PBEsol run on Ni2In-type rubidium sulphide (No. 194) finished: softest optical mode frequency at q = 0 (negative if unstable) = 26.00 cm-1, average electronic part of the relative permittivity = 3.932, static refractive index n(0) averaged over directions = 1.983, ne − no = -0.051
SevenNet-0 (machine-learned potential) run on HfVO4 (Pc) finished: softest optical mode frequency at q = 0 (negative if unstable) = 56.78 cm-1
PET-MAD-S 1.6 (machine-learned potential) run on CuLaAsCl (No. 160) finished: softest optical mode frequency at q = 0 (negative if unstable) = 29.58 cm-1
PET-OMat-S (machine-learned potential) run on ZnCdTe2 (No. 115) finished: softest optical mode frequency at q = 0 (negative if unstable) = 43.55 cm-1
PBE run on SnHfO4 (No. 65), +1% biaxial strain in the (001) plane finished: softest optical mode frequency at q = 0 (negative if unstable) = 117.8 cm-1, average electronic part of the relative permittivity = 4.545
PBE run on Mg2AsCl (R3m) finished: softest optical mode frequency at q = 0 (negative if unstable) = 57.29 cm-1
PBE run on cadmium tin nitride (No. 115) finished: softest optical mode frequency at q = 0 (negative if unstable) = 94.88 cm-1
PBEsol run on BNbC2 (No. 186) finished: softest optical mode frequency at q = 0 (negative if unstable) = -97.86 cm-1